First-principles data

Task: estimate the r²SCAN+rVV10 result for a substrate-free film with 6 layers of cations cut parallel to (100) from a theta-phase Al₂O₃ crystal (C2/m) (indices based on a 11.8 × 2.9 × 5.6 Å unit cell, 2×1 supercell, coverage of 3 HF per 33 Å² on each side) (remark: not checked against measurements).
Answer: Bader partial charge averaged over surface oxygen atoms bridging 3 cations -1.65 e, avg. M–H₂O bond length (surface H₂O, bound to 1 cation) 1.88 Å and average Bader charge on surface H₂O species coordinated to 1 metal atom 0.00 e

Q: What does DFT (LDA) give for rutile TiO2 with 1 Al for Ti and 1 F for O in 8 formula units (lowest arrangement found, (101) film clamped to the lattice of MoO2, space group P1, the ideal rutile cell's axes) (remark: the same calculation in PBEsol on the r2SCAN+rVV10 structure missed its lab check; for one orientation of the dopants)?
A: The a-axis high-frequency permittivity ε∞ is 5.75, the ε∞ along b is 6.02 and the cc component of the high-frequency dielectric tensor ε∞ is 7.31.